{"formula": "Cu3AgHg2Si2S8", "sg": "P1", "xc": "HSE06", "enthalpy of formation [eV atom⁻¹]": -0.5}
{"formula": "Sr4SiGeO8", "sg": "Pc", "xc": "MS0", "remark": "doubtful: it includes the strain energy of another functional's geometry", "enthalpy of mixing ΔH_mix from the P21/c end members Sr2SiO4 and Sr2GeO4 [meV atom⁻¹]": 3.659}